First-principles data

rev-vdW-DF2 gives layer of N adatoms on the (111) surface of Ni (supercell area of 0.85 nm²) (remark: the surface itself rearranges; at best metastable in rev-vdW-DF2) a φ (coverage 14.2 nm⁻²) of 6.00 eV and a mean net charge per adsorbate from Bader analysis, coverage 14.2 per nm² of -0.87 e.
rev-vdW-DF2 predicts that δ-Ni2Si(100) (axes b < a < c), Ni-terminated, with an atomic N adlayer (supercell area of 1.05 nm²) (remark: the surface itself rearranges) has a φ (coverage 5.7 nm⁻²) of 5.24 eV and a mean net charge per adsorbate from Bader analysis, coverage 5.7 per nm² of -1.59 e.
rev-vdW-DF2 gives the NH2(ads) layer on TiSi2(131) (C54 phase, Si/Ti-term., a < b < c) (supercell area of 1.11 nm²) a φ (coverage 0.9 nm⁻²) of 4.01 eV, a mean net charge per adsorbate from Bader analysis, coverage 0.9 per nm² of -0.72 e, a φ (coverage 3.6 nm⁻²) of 3.29 eV, a mean net charge per adsorbate from Bader analysis, coverage 3.6 per nm² of -0.72 e, a φ (coverage 5.4 nm⁻²) of 3.08 eV and a mean net charge per adsorbate from Bader analysis, coverage 5.4 per nm² of -0.67 e.
rev-vdW-DF2 predicts that OH overlayer on RhAl(110) with both Al and Rh exposed (supercell area of 1.01 nm²) (remark: lies above a mixture of thinner and denser layers in rev-vdW-DF2) has a φ (coverage 5.9 nm⁻²) of 3.53 eV, a mean net charge per adsorbate from Bader analysis, coverage 5.9 per nm² of -0.84 e, a φ (coverage 7.9 nm⁻²) of 4.48 eV and a mean net charge per adsorbate from Bader analysis, coverage 7.9 per nm² of -0.74 e.
RPBE on rescaled r²SCAN geometries gives an unsupported (110) film with a thickness of 1.41 nm, made of columbium in #229 (6-layer slab) (remark: this method missed its lab check on elements' work functions) an electron work function of 4.37 eV.
RPBE on rescaled r²SCAN geometries predicts that an unsupported (111) film with a thickness of 3.91 nm, made of aluminium in #225 (17-layer slab) (remark: this method missed its lab check on elements' work functions) has an electron work function of 3.98 eV.
RPBE on rescaled r²SCAN geometries predicts that an unsupported Ø 0.8 nm nanowire with [110] axial orientation, made of niobium monoarsenide in #109 (Nb7As7 per period, 14 atoms in total) (remark: this method missed its lab check on elements' work functions; partly reconstructed from the ideal cut) has an electron work function of 4.19 eV.
rev-vdW-DF2//r²SCAN+rVV10 gives the (010) face of orthorhombic NiSi (Pnma, b shortest), initially bare, with bromine adsorbed at an areal density of 3.5 atoms nm⁻² (1.13 nm² supercell) (remark: a rebuilt layer, which a real surface needn't reach; the starting surface has a lower form) a φ of 5.23 eV and a change in surface work function compared with the surface before modification of 0.36 eV.
RPBE on rescaled r²SCAN geometries predicts that an unsupported Ø 0.42 nm nanowire with [111] axial orientation, made of trimolybdenum silicide in #223 (Mo6Si2 per period, 8 atoms in total) (remark: this method missed its lab check on elements' work functions; partly reconstructed from the ideal cut; counted from a Fermi level inside its gap) has an electron work function of 3.88 eV.
r²SCAN gives a free-standing 1.02 nm thick (100) film of Al3Sc in Pm-3m (5 atomic layers, both faces Al-terminated, with 6 H atoms/nm² adsorbed in an ordered layer on the top face) (remark: this method missed its lab check on elements' work functions) a work function Φ averaged over both faces of 4.23 eV.
rev-vdW-DF2 gives a layer of adsorbed CH2CHCH2 on silicon-terminated CoSi2 (111) (supercell area of 1.12 nm²) (remark: the surface itself rearranges; the thin slab's top layer has slid) a φ (coverage 8.1 nm⁻²) of 4.28 eV and a mean net charge per adsorbate from Bader analysis, coverage 8.1 per nm² of -0.62 e.
PBEsol on rescaled r²SCAN geometries gives an unsupported (100) film with a thickness of 0.21 nm, made of titanium(III) nitride in #225 (1-atom-thick layer) (remark: this method missed its lab check on elements' work functions) an electron work function of 3.78 eV.
r²SCAN+rVV10 predicts that Cu(110) + 16.7 Cl/nm² (adsorbed on the bare surface) (0.72 nm² supercell) (remark: a rebuilt layer, which a real surface needn't reach; this method missed its lab check on level shifts) has a φ of 5.65 eV and a change in surface work function compared with the surface before modification of 1.10 eV.
r²SCAN+rVV10 predicts that pseudomorphic Ni on Rh(100) (2 monolayers) has an E_vac − E_F of 4.79 eV, a d_min between first-ML atoms and substrate Rh of 2.59 angstrom, a Bader partial charge per atom in the first layer of 0.10 e, an absolute Hirshfeld spin moment per atom of the top layer of 0.87 Bohr magnetons and a top-layer d-band centroid relative to the Fermi energy of -1.52 eV.
rev-vdW-DF2 predicts that an adsorbed layer of N,N'-dimethylacetamidinate (Me-amd) ligands on ruthenium (0001) (1.02 nm² cell, Me-amd: N,N'-dimethylacetamidinate) (remark: a forced packing, past saturation) has a φ (coverage 4.9 nm⁻²) of 3.59 eV, a mean net charge per adsorbate from Bader analysis, coverage 4.9 per nm² of -0.44 e, a φ (coverage 5.9 nm⁻²) of 4.12 eV and a mean net charge per adsorbate from Bader analysis, coverage 5.9 per nm² of -0.35 e.
r²SCAN+rVV10 gives pseudomorphic Ti on Os(0001) (1 monolayer) an E_vac − E_F of 4.41 eV, a d_min between first-ML atoms and substrate Os of 2.63 angstrom, a Bader partial charge per atom in the first layer of 0.51 e, an absolute Hirshfeld spin moment per atom of the top layer of 0.95 Bohr magnetons and a top-layer d-band centroid relative to the Fermi energy of 1.22 eV.
r²SCAN+rVV10 predicts that a pseudomorphic Cu film on Ru(0001) (2-layer film) has an E_vac − E_F of 4.50 eV, a d_min between first-ML atoms and substrate Ru of 2.63 angstrom, a Bader partial charge per atom in the first layer of 0.06 e, an absolute Hirshfeld spin moment per atom of the top layer of 0.00 Bohr magnetons and a top-layer d-band centroid relative to the Fermi energy of -2.41 eV.
RPBE on rescaled r²SCAN geometries predicts that a free-standing 1.17 nm thick (001) film of MoSi2 in I4/mmm (9 atomic layers, both faces Si-terminated and cut 1.29 Å above the next Mo layer, with 9.7 F atoms/nm² adsorbed in an ordered layer on the top face) (remark: this method missed its lab check on elements' work functions) has a work function Φ averaged over both faces of 5.39 eV.
rev-vdW-DF2 gives layer of F adatoms on the (321) surface of Mo (supercell area of 1.11 nm²) (remark: the surface itself rearranges; may be far too high, as forms that rebuild the surface were set aside) a φ (coverage 21.6 nm⁻²) of 6.94 eV, a mean net charge per adsorbate from Bader analysis, coverage 21.6 per nm² of -0.63 e, a φ (coverage 23.4 nm⁻²) of 6.98 eV and a mean net charge per adsorbate from Bader analysis, coverage 23.4 per nm² of -0.63 e.
RPBE on rescaled r²SCAN geometries predicts that an unsupported (10-10) film with a thickness of 1.12 nm, made of dipalladium silicide in #189 (14 atomic planes, both surfaces ending in Pd 0.34 Å above the adjacent Si plane as cut) (remark: this method missed its lab check on elements' work functions) has an electron work function of 4.52 eV.
rev-vdW-DF2//r²SCAN+rVV10 predicts that Ir(111) + 7.9 F/nm² (adsorbed on the bare surface) (0.76 nm² supercell) (remark: r2SCAN+rVV10 missed its lab check on level shifts) has a φ of 7.65 eV and a change in surface work function compared with the surface before modification of 1.88 eV.
rev-vdW-DF2 predicts that CH overlayer on Ti5Si3(0001) with both Si and Ti exposed (supercell area of 1.44 nm²) (remark: the program warned about an electronic state) has a φ (coverage 6.3 nm⁻²) of 3.68 eV, a mean net charge per adsorbate from Bader analysis, coverage 6.3 per nm² of -1.57 e, a φ (coverage 8.3 nm⁻²) of 3.35 eV and a mean net charge per adsorbate from Bader analysis, coverage 8.3 per nm² of -1.57 e.
r²SCAN+rVV10 predicts that Rh(100) + 10.5 O/nm² (adsorbed on the bare surface) (1.15 nm² supercell) (remark: a rebuilt layer, which a real surface needn't reach; its electronic state is in doubt; this method missed its lab check on level shifts) has a φ of 6.25 eV and a change in surface work function compared with the surface before modification of 1.05 eV.
r²SCAN+rVV10 predicts that a pseudomorphic Au film on Pt(100) (3-layer film) (remark: the program warned about an electronic state) has an E_vac − E_F of 5.25 eV, a d_min between first-ML atoms and substrate Pt of 2.87 angstrom, a Bader partial charge per atom in the first layer of 0.03 e, an absolute Hirshfeld spin moment per atom of the top layer of 0.00 Bohr magnetons and a top-layer d-band centroid relative to the Fermi energy of -3.63 eV.